Simulation summary

the (120) Mg$_3$ZnSe$_4$ surface (space group Pmn2$_1$, no. 31) was studied in r2SCAN meta-GGA, where its surface energy per unit area equals 0.45 J m⁻².
In experiments on Cu2HgSnSe4 (I-42m), the band gap is 0.17 eV (tetragonal). stannite Cu2HgSnSe4 (space group I-42m) was studied in r2SCAN+rVV10, where its calculated band gap E$_g$ equals 0.00 eV.